We ran rev-vdW-DF2 on H(ads) on Ir(211) predosed with O to 5.5 atoms per nm² (surface cell area 1.09 nm²) and found that its minimum adsorbate–surface H–Ir distance is 1.77 Å.